formula	symmetry	system	functional	remark	result
Cs2NaYI6	Fm-3m	-	r²SCAN+rVV10	-	net magnetization 0.00 μ_B/atom
NaGdCu2F8	I422	-	r2SCAN	-	computed smallest direct band-gap energy E_g,dir 2.20 eV
rubidium manganese chloride (Rb₂MnCl₄)	I4/mmm	-	r2SCAN	-	net magnetization 0.00 μ_B/atom
AsSeI	C2/m	-	r2SCAN	-	net magnetization 0.00 μ_B/atom
TlVHBr2	Cmcm	-	r²SCAN+U+rVV10	-	volume per atom 23.8 Å3/atom
radium manganese rhenium oxide (Ra₂MnReO₆)	Fm-3m	-	r2SCAN	-	net magnetization 0.40 μ_B/atom
thallium copper sulfide (TlCu₃S₂)	P-42m	-	HSE06	-	computed smallest direct band-gap energy E_g,dir 2.40 eV; density ρ 4.83 g/cm³; energy above the lowest-energy combination of other phases 79 meV/atom
MnLiOCl	C2/m	-	r2SCAN	-	ΔH_f -1.84 eV atom⁻¹
Ti-Ta-V compound Ti₃Ta₅V₁₆	P-43m	-	r2SCAN	-	bulk modulus B_0 177 GPa
InCrO3	Pnma	-	a study of an altermagnet's splitting in HSE06 (with r²SCAN+U's k-mesh correction)	from a coarse k-mesh	average altermagnetic spin splitting (HSE06) 0.019 eV
lithium lutetium oxide (LiLuO₂)	I4₁/amd	compare: structure	RPBE	-	GGA-RPBE atomic volume 12.60 Å3/atom; RPBE formation energy -2.760 eV atom⁻¹
potassium thorium oxide (K₄Th₃O₈)	R-3m	-	PBE	-	ΔH_f -2.70 eV atom⁻¹